Computed values

HfZrNb$_2$S$_8$ (C2/m, No. 12), neutral Nb on the S site (NbS) (site 4 of 4), supercell size: 24 atoms, reference: pure elements | vdW-DF (remark: doubtful: it includes the strain energy of another functional's geometry) | energy of formation 3.40 eV
HfCo$_4$Al$_3$ (P4/mmm, No. 123), neutral Co on the Hf site (CoHf), supercell size: 32 atoms, reference: pure elements | DFT (PBEsol) | energy of formation 1.85 eV
Y$_3$Pd$_{12}$Ag (P4/mmm, No. 123), neutral Y vacancy (VY) (site 2 of 2), supercell size: 32 atoms, reference: pure elements | PET-OMat-S (machine-learned potential) | energy of formation 5.03 eV
NiTeS$_2$ (R-3m, No. 166), neutral Te vacancy (VTe), supercell size: 28 atoms, reference: pure elements | r2SCAN+SOC | energy of formation -0.71 eV
InGa7Sb8 (Pmm2), neutral Sb vacancy (site 2 of 6), 32-atom cell, from the pure elements | optB88-vdW (remark: doubtful: it includes the strain energy of another functional's geometry) | energy of formation 1.55 eV
La$_5$Y$_3$S$_8$ (R-3m, No. 166), neutral Y on the La site (YLa) (site 1 of 3), supercell size: 32 atoms, reference: pure elements | hybrid DFT (HSE06) (remark: doubtful: it includes the strain energy of another functional's geometry) | energy of formation 0.22 eV
MgZn$_5$S$_4$Se$_2$ (P3m1, No. 156), neutral Zn vacancy (VZn) (site 5 of 5), supercell size: 36 atoms, reference: pure elements | MACE-MPA-0 (machine-learned potential) | energy of formation 3.59 eV
W$_3$RhB$_3$ (Cmcm, No. 63), neutral W vacancy (VW) (4-fold site), supercell size: 42 atoms, reference: pure elements | hybrid DFT (HSE06) (remark: doubtful: it includes the strain energy of another functional's geometry) | energy of formation 2.47 eV
Mg$_4$IrCu$_3$ (P4/mmm, No. 123), neutral Mg on the Cu site (MgCu) (site 3 of 3), supercell size: 32 atoms, reference: pure elements | DFT (r2SCAN) | energy of formation 0.67 eV
BaMg$_2$Ag$_4$Zn (R-3m, No. 166), neutral native Ba interstitial (Ba$_\text{i}$), supercell size: 32 atoms, reference: pure elements | SCAN+rVV10 (remark: doubtful: it includes the strain energy of another functional's geometry) | energy of formation 1.32 eV
In$_5$GaP$_4$As$_2$ (P3m1, No. 156), neutral O in an interstitial position (O$_\text{i}$), supercell size: 36 atoms, reference: pure elements | MACE-MPA-0 (machine-learned potential) | energy of formation -1.08 eV
Sn2S3Te (P1), neutral Te vacancy (site 2 of 2), 24-atom cell, from the pure elements | vdW-DF2 (remark: doubtful: it includes the strain energy of another functional's geometry) | energy of formation -0.68 eV